An O atom (bonded to 3 In; 3.63 Å from the defect) at interstitial H (charge -1; as a hydroxyl; nearest metals In at 2.4 Å, In at 2.5 Å, Zn at 2.6 Å, Zn at 2.8 Å and Ga at 3.1 Å) in a-InGaZnO₄ (low density, 5.24 g/cc) was studied in DFT-r2SCAN (remark: not checked against measurements; a learned potential made the glass; metals trap two of the electrons, and in HSE06 such forms are almost never as stable as charge +1; includes a lasting rearrangement of the glass; without the cell's charged background, about 0.2 eV higher per unit of positive charge; with the core hole its sign may differ), where its O 1s binding energy shift in the initial-state approximation, relative to the O mean in the pristine film equals -0.56 eV and its initial-state ΔBE(O 1s) vs. the same atom without the defect equals -0.18 eV.